First-principles data

RuOF* → RuO* + F* on Ru(0001) precovered with 5.9 N/nm² (lateral cell area: 1.02 nm²) was studied in harmonic transition-state theory on optB88-vdW//rev-vdW-DF2 (remark: the same calculation in rev-vdW-DF2 missed its lab check on clean surfaces' barriers; the barrier may be too high, as the path starts above the reactants' lowest state), where its log10 of the forward rate constant in s⁻¹ at 200 °C equals 1.2, its log10 of the forward rate constant in s⁻¹ at 300 °C equals 3.1, its log10 of the forward rate constant in s⁻¹ at 400 °C equals 4.5 and its log10 of the reverse rate constant in s⁻¹ at 300 °C, per site at unit coverages equals 1.7. Within harmonic transition-state theory on rev-vdW-DF2, the reaction Mo(Cp)* + H* → Mo* + CpH* on Mo(321) (remark: this method missed its lab check on barriers; the saddle is only one stage's, and another may be higher; DFT didn't follow the whole path) is found to have a base-10 logarithm of the per-site forward rate constant in s⁻¹ at 200 °C and unit coverages of -5.8, a base-10 logarithm of the per-site forward rate constant in s⁻¹ at 300 °C and unit coverages of -2.4, a base-10 logarithm of the per-site forward rate constant in s⁻¹ at 400 °C and unit coverages of 0.0 and a log10 of the reverse rate constant in s⁻¹ at 300 °C, per site at unit coverages of 6.6.